Calculations on the gas-phase reaction Al(CH3CH(CH3)O)(C2H5)2 → AlH(CH3CH(CH3)O)(C2H5) + C2H4 with ωB97M-V//PBE0-D3(BJ) (remark: this method missed its lab check) yield an enthalpy change for the reaction at 298 K of 120.6 kJ/mol.

Calculations on the gas-phase reaction CF2CCHC(CF2)OH → CF2CCCCF2 + H2O with rev-vdW-DF2//PBE0-D3(BJ) (remark: not checked against measurements) yield an enthalpy change for the reaction at 298 K of 106.2 kJ/mol.

With PW6B95-D3(BJ)//ωB97X-D3(BJ), we obtain for the gas-phase ligand exchange Ir(C2H4)2Cp + AlH3 → IrH(C2H4)2 + AlH2Cp (remark: not checked against measurements) a molar reaction enthalpy ΔrH at T = 298 K of 95.5 kJ/mol.

With rev-vdW-DF2//PBE0-D3(BJ), we obtain for the gas-phase reaction IrF4 → IrF3 + F (remark: not checked against measurements) an enthalpy change for the reaction at 298 K of 434.0 kJ/mol.

With PBE0-D3(BJ)//ωB97X-D3(BJ), we obtain for the gas-phase reaction C6H5NH2 + cyclo[NHSiH2NHSiH2] → C6H5NHSiH2NHSiH2NH2 (second reactant: a molecular model of a silazane ring of two Si; surface modeled: silicon nitride) (remark: not checked against measurements; a structure keeps a stray imaginary mode) a molar reaction enthalpy ΔrH at T = 298 K of -101.9 kJ/mol.

With CCSD(T)//PBE0-D3(BJ), we obtain for the gas-phase reaction Si(CH3)3(N(CH3)2) → Si(CH3)3(NCH3) + CH3 an enthalpy change for the reaction at 298 K of 351.1 kJ/mol.

With ωB97M-V//PBE0-D3(BJ), we obtain for the gas-phase reaction Al(MeCp)I2 → Al(MeCp)I + I (remark: not checked against measurements) an enthalpy change for the reaction at 298 K of 307.8 kJ/mol.

Calculations on the gas-phase reaction HfCpCl3 + cyclo[NHSiH2NHSiH2] → Hf(cyclo[NSiH2NHSiH2])CpCl2 + HCl (second reactant: a molecular model of a silazane ring of two Si; surface modeled: silicon nitride) with PW6B95-D3(BJ)//ωB97X-D3(BJ) (remark: not checked against measurements; a structure keeps a stray imaginary mode) yield a molar reaction enthalpy ΔrH at T = 298 K of 55.6 kJ/mol.